First-principles data

reaction Al(acac)(CH3)* → Al(acac)* + CH3* on Mo(110), acac: acetylacetonate | RPBE//rev-vdW-DF2 (remark: this method puts whole depositions too far uphill) | reaction energy (each species adsorbed separately): 0.42 eV
RuCl₂(CO)₂(ads) → RuCl(CO)₂(ads) + Cl(ads) on the Ru(0001) surface | optB88-vdW//rev-vdW-DF2 (remark: this method puts whole depositions too far uphill) | reaction energy (each species adsorbed separately): 0.02 eV
amorphous SiO₂ film surface with an areal OH density of 4.1/nm², reaction [C7H17NO2Si]H* + Ru(EtCp)2 → [C7H17NO2Si]Ru(EtCp)* + EtCpH (Ru(EtCp)2 = bis(ethylcyclopentadienyl)ruthenium) at a full inhibitor layer of (3-aminopropyl)triethoxysilane (bound by APTES + H* → SiC7H18NO2* + C2H6O; 1.4 per nm²), surface cell area 1.45 nm² | HSE06-D3(BJ)//r2SCAN+rVV10 (remark: not checked against measurements; one patch of a glass that a learned potential made; the separated products may be too high; the slab has a lower form) | reaction energy (from the separated reactants to the separated products): 2.60 eV
Cu₂O(100) with 5.6 bridging OH per 100 Å² (model for the native oxide on copper), reaction RuCp2 → Ru(C5H5)* + C5H5* (RuCp2 = bis(cyclopentadienyl)ruthenium), surface cell area 1.43 nm² | rev-vdW-DF2//r2SCAN+rVV10 (remark: not checked against measurements) | reaction energy (from the separated reactants to the adsorbed products, with the surface annealed): 1.88 eV
elementary step Ir(CH₂CHCH₂)(CO)₃* + O* → Ir(CH₂CCH₂)(CO)₃* + OH* on Ir(111) | optB88-vdW//rev-vdW-DF2 (remark: this method puts whole depositions too far uphill; a bond is so stretched that an adsorbate may be little more than its pieces; a ligand is bound by another atom than usual) | reaction energy (each species adsorbed separately): 0.00 eV
decomposition of chemisorbed or physisorbed SiClI₂ to surface-bound SiI₂ and Cl on Co/Si-terminated CoSi₂(110) | RPBE//rev-vdW-DF2 (remark: not checked against measurements; an adsorbate has partly split) | reaction energy (each species adsorbed separately): 0.12 eV
the reaction SiH2Cl2* → SiHCl2* + H* on Cu(111) | RPBE//rev-vdW-DF2 (remark: not checked against measurements) | reaction energy (each species adsorbed separately): -0.43 eV
amorphous Al₂O₃ film surface with an areal OH density of 7.2/nm², reaction Ti(NMe2)4 → TiC8H24N4(H)* (in which the surface's O-H bond parts, with what it took from the surface in brackets; Ti(NMe2)4 = tetrakis(dimethylamido)titanium), surface cell area 1.11 nm² | r2SCAN+rVV10 (remark: not checked against measurements; one patch of a glass that a learned potential made; the slab has a lower form) | reaction energy (from the separated reactants to the adsorbed products): -2.14 eV
bare TiN(100), reaction SiH2I2 → SiH2I* + I* at a full inhibitor layer of aniline (bound by aniline → C6H6N* + ½ H2; 4.5 per nm²), less one molecule per cell,, 1.78 nm² cell | r2SCAN+rVV10 (remark: not checked against measurements) | reaction energy (from the separated reactants to the adsorbed products): -0.72 eV
Rh(CH₂CHCHCH₂)(ads) → Rh(CH₂CHCCH₂)(ads) + H(ads) on the Rh(111) surface | rev-vdW-DF2 (remark: this method puts whole depositions too far uphill) | reaction energy (each species adsorbed separately): -0.14 eV